CrCoPt2 (space group P4/mmm, #123)
functional: r²SCAN
energy above hull: 46 meV/atom

U2Cu4As5 (space group I4/mmm, #139)
functional: r²SCAN
states at the Fermi level per eV per atom of its element (U 6d): 0.21
states at the Fermi level per eV per atom of its element (U 5f): 1.30
states at the Fermi level per eV per atom of its element (Cu 3d): 0.13
states at the Fermi level per eV per atom of its element (As 4s): 0.016
states at the Fermi level per eV per atom of its element (As 4p): 0.29

CoAuTe4 (space group C2/m, #12)
functional: r2SCAN+rVV10
field gradient Vzz (Au): -21.9 ×10²¹ V/m²
field gradient's asymmetry (Au): 0.12

Nb4ZnGeC2 (space group P-6m2, #187)
functional: r²SCAN
colour CIELAB (a*): 1

Gd2YPt2CuIn3 (space group Amm2, #38)
functional: r²SCAN
field gradient Vzz (Pt): 38.2 ×10²¹ V/m²
field gradient's asymmetry (Pt): 0.09

inverse perovskite Sr3GeO (space group Pnma, #62)
functional: HSE06 + spin-orbit coupling
undoped conductivity over relaxation time (300 K): 1.3e-06 ×10¹⁸ per Ω m s

LiLa4AuO8 (space group Cmmm, #65), 197Au Mössbauer resonance
functional: r²SCAN
quadrupole splitting (Au): 2.51 mm/s
field gradient Vzz (Au): 23.7 ×10²¹ V/m²
field gradient's asymmetry (Au): 0.00

Ba8Au2Ga (space group Cm, #8), 197Au Mössbauer resonance
functional: r²SCAN
quadrupole splitting (Au): -1.83 mm/s
field gradient Vzz (Au): -16.6 ×10²¹ V/m²
field gradient's asymmetry (Au): 0.47

CaIrInSn (space group C2/m, #12), 193Ir Mössbauer resonance
functional: r²SCAN
quadrupole splitting (Ir): -1.14 mm/s
field gradient Vzz (Ir): -6.76 ×10²¹ V/m²
field gradient's asymmetry (Ir): 0.77

NaCuCoF5 (space group P-1, #2)
functional: r2SCAN+U
site moments (Cu): -0.76 μB

YCoGe (space group P4/nmm)
functional: r2SCAN + spin-orbit coupling
orbital moments (spins along [1 −1 0], Y): -0.008 μB
orbital moments (spins along [110], Y): -0.010 μB
orbital moments (spins along [110], Co): 0.067 μB

Pd7AuSe2 (space group I4/mmm, #139), 197Au Mössbauer resonance
functional: r²SCAN
quadrupole splitting (Au): 0.09 mm/s
field gradient Vzz (Au): 0.87 ×10²¹ V/m²
field gradient's asymmetry (Au): 0.00

ScMn6P4 (space group P-6m2, #187)
functional: r2SCAN + spin-orbit coupling
magnetic anisotropy constant: 0.35 MJ/m³
magnetic anisotropy energy: 0.052 meV per magnetic atom

Bi2MnTeO8 (space group C2/m)
functional: r2SCAN+U
sizes of spin moments (with spin-orbit coupling, Mn): 3.36 μB

YScC (space group P3m1, #156)
functional: r2SCAN+rVV10
states at the Fermi level: 0.49 per eV per atom

Ti5CrMn4 (space group P4/mmm, #123)
functional: r²SCAN
plasma frequency: 3.40 eV
rms Fermi velocity: 2.96 ×10⁵ m/s
resistivity times mean free path: 13.9 ×10⁻¹⁶ Ω m²
lowest plasma frequency: 2.31 eV
highest plasma frequency: 3.84 eV
resistivity times mean free path along best axis: 10.8 ×10⁻¹⁶ Ω m²

Ac4Ir2S (space group R-3m, #166)
functional: r2SCAN+rVV10
field gradient Vzz (Ir): -2.61 ×10²¹ V/m²
field gradient's asymmetry (Ir): 0.00
quadrupole coupling size (Ir): 51.5 MHz
highest NQR line (Ir): 25.8 MHz

Ca3Au2In3 (space group P-62m, #189)
functional: r²SCAN
quadrupole coupling size (Au): 402 MHz
highest NQR line (Au): 201 MHz

ordered GeTe0.8Se0.2 (space group C2/m, #12)
functional: HSE06 + spin-orbit coupling
undoped Seebeck coefficient (best conducting, 900 K): 108 μV/K

Fe5Al (space group Cmmm)
functional: r2SCAN + spin-orbit coupling
orbital moments (spins along c, Al): -0.002 μB
orbital moments (spins along b, Al): -0.002 μB

La4NiPt (space group P21/m, #11)
functional: r²SCAN
resistivity times mean free path along worst axis: 42.2 ×10⁻¹⁶ Ω m²

RbTlAu2Se2 (space group Amm2, #38)
functional: r2SCAN+rVV10
field gradient Vzz (Au): -47.3 ×10²¹ V/m²
field gradient's asymmetry (Au): 0.13
quadrupole coupling size (Au): 626 MHz
highest NQR line (Au): 314 MHz

a-Sb25Se75
functional: r²SCAN
static dielectric constant: 15.257

Ca6Co(CN2)2N3 (space group P21212), at 300 K
functional: r²SCAN
lattice thermal conductivity within one 100 nm grain (a): 2.5 W/(m K)
lattice thermal conductivity within one 100 nm grain (b): 1.5 W/(m K)
lattice thermal conductivity within one 100 nm grain (c): 4.5 W/(m K)

Co3Ni2Ir4 (space group C2/m)
functional: r2SCAN + spin-orbit coupling
orbital moments (spins along [0.14 0 1], Ni): 0.059 μB
orbital moments (spins along b, Ni): 0.038 μB

Sr8MgAu2 (space group C2/m)
functional: r²SCAN
field gradient Vzz (Au): -6.74 ×10²¹ V/m²
field gradient's asymmetry (Au): 0.46

SrCuAuSi2 (space group I-4m2)
functional: r²SCAN
field gradient Vzz (Si): -1.05 ×10²¹ V/m²

YTaFe (space group P4/nmm, #129)
functional: r2SCAN + spin-orbit coupling
orbital moments (spins along a, Y): -0.017 μB

interstitial Cl at the type-B NiSi2(111)/Si(111) interface, 1.95×10¹⁴ per cm²
functional: HSE
remark: another sort of site lies lower; an idealized interface; the same calculation in r2SCAN failed its lab check
energy relative to the main interface site (as an interstitial, in the interior of Si): 0.95 eV
energy relative to the main interface site (as an interstitial, in the interface): 0.00 eV
energy relative to the main interface site (in place of Si, in the first atomic layer of NiSi2): -0.26 eV
energy relative to the main interface site (as an interstitial, in the interior of NiSi2): 3.49 eV

cubic lead titanate (110)/rhombohedral aluminum fluoride (10-14)
functional: r2SCAN+rVV10
interface dipole: -4.20 eV

InAl7N8 (space group Cm), interstitial N, in equilibrium with the phases into which the crystal would decompose
functional: r2SCAN with HSE06 band edges
formation energy with Fermi level at valence band top (charge +3): 1.08 eV

Rb2Ce2HfS6 (space group C2/m, #12)
functional: HSE
calculated band gap: 2.80 eV